First-principles data

We ran DFT-r2SCAN on Sc3S2 in R-3c and found that its mean density of states in a window of roughly ±0.2 eV centred on E_F is 0.719 states/eV per atom.

When neutral H in an interstitial position in OsCoAcO6 in P312 (cell size N_atoms = 27) is calculated with DFT-r2SCAN, the maximum host-atom displacement Δr_max is 0.341 angstrom.

When Al substituting for Ga in SrMgZnGa2 in I-4m2 (25% Al) is calculated with DFT-r2SCAN, the mean density of states in a window of roughly ±0.4 eV centred on E_F is 0.405 states/eV per atom.

When a nanosheet of ordered Hf0.8Ti0.2S0.2Se1.8 in Cm (1-layer-thick film) is calculated with r2SCAN+rVV10, the E_vac − E_VBM is 5.8 eV.